First-principles data

1. InGaZnO₄ in the amorphous phase, Zn atom (bonded to 4 O and 1 H; to 5 O without the defect; 1.85 Å from the defect) at an O vacancy holding one H (charge -1; as H on metal; the missing O was bonded to 1 Ga and 2 Zn; nearest metals Zn at 1.9 Å, Ga at 2.0 Å, Zn at 2.1 Å, Ga at 2.6 Å and Zn at 2.9 Å): HSE06 on r²SCAN geometries (remark: such values missed their lab check; a learned potential made the glass; metals trap two of the electrons, and in HSE06 such forms are almost never as stable as charge +1; includes a lasting rearrangement of the glass) nuclear quadrupole coupling constant C_Q of ⁶⁷Zn 31.7 MHz
2. amorphous multicomponent oxide with In, Ga and Zn cations in a mole ratio of 1:1:4, Zn atom (bonded to 4 O at 1.89 to 2.42 Å), pristine structure from quench run 4: HSE06 on r²SCAN geometries (remark: such values missed their lab check; a learned potential made the glass) nuclear quadrupole coupling constant C_Q of ⁶⁷Zn 42.3 MHz
3. amorphous multicomponent oxide with In, Ga and Zn cations in a mole ratio of 3:1:2, Zn atom (bonded to 4 O; 3.42 Å from the defect) at an O vacancy (charge +2; the missing O was bonded to 2 In and 1 Ga; nearest metals In at 2.2 Å, In at 2.5 Å, Ga at 3.0 Å, Ga at 3.1 Å and In at 3.3 Å): LAK on r²SCAN geometries (remark: such values missed their lab check; a learned potential made the glass; includes a lasting rearrangement of the glass) nuclear quadrupole coupling constant C_Q of ⁶⁷Zn 27.0 MHz
4. amorphous multicomponent oxide with In, Ga and Zn cations in a mole ratio of 1:3:6, Zn atom (bonded to 4 O at 1.98 to 2.09 Å), pristine structure from quench run 2: HSE06 on r²SCAN geometries (remark: such values missed their lab check; a learned potential made the glass) nuclear quadrupole coupling constant C_Q of ⁶⁷Zn 28.4 MHz
5. amorphous multicomponent oxide with In, Ga and Zn cations in a mole ratio of 2:1:1, Zn atom (bonded to 4 O; to 5 O without the defect; 3.49 Å from the defect) at interstitial H (charge -1; as H on metal; nearest metals Zn at 1.6 Å, In at 2.1 Å, Ga at 2.7 Å, Zn at 2.8 Å and In at 3.2 Å): HSE06 on r²SCAN geometries (remark: such values missed their lab check; a learned potential made the glass; usually not the lowest form at this charge) nuclear quadrupole coupling constant C_Q of ⁶⁷Zn -19.8 MHz
6. indium zinc oxide (amorphous, 1 In per 3 Zn), Zn atom (bonded to 4 O; 2.79 Å from the defect) at an O vacancy holding one H (charge -1; as H on metal; the missing O was bonded to 1 In and 3 Zn; nearest metals Zn at 1.5 Å, Zn at 2.0 Å, Zn at 2.1 Å, In at 2.1 Å and In at 3.5 Å): r²SCAN (remark: such values missed their lab check; a learned potential made the glass; it may ionize in a larger cell; metals trap two of the electrons, and in HSE06 such forms are almost never as stable as charge +1) nuclear quadrupole coupling constant C_Q of ⁶⁷Zn 30.4 MHz, asymmetry parameter η of the electric field gradient tensor 0.41
7. amorphous multicomponent oxide with In, Ga and Zn cations in a mole ratio of 1:1:2, Zn atom (bonded to 4 O; 1.94 Å from the defect) at an O vacancy (charge +2; the missing O was bonded to 2 Ga and 1 Zn; nearest metals Ga at 1.7 Å, Zn at 1.9 Å, Ga at 1.9 Å, Zn at 3.3 Å and In at 3.3 Å): LAK on r²SCAN geometries (remark: such values missed their lab check; a learned potential made the glass; the structure isn't a minimum in HSE06; includes a lasting rearrangement of the glass) nuclear quadrupole coupling constant C_Q of ⁶⁷Zn -15.8 MHz
8. indium zinc oxide (amorphous, 1 In per 1 Zn), Zn atom (bonded to 4 O; 3.98 Å from the defect) at an O vacancy (charge 0; the missing O was bonded to 4 In; nearest metals In at 1.7 Å, In at 2.2 Å, In at 2.3 Å, In at 2.6 Å and Zn at 3.1 Å): LAK on r²SCAN geometries (remark: such values missed their lab check; a learned potential made the glass; includes a lasting rearrangement of the glass) nuclear quadrupole coupling constant C_Q of ⁶⁷Zn 19.1 MHz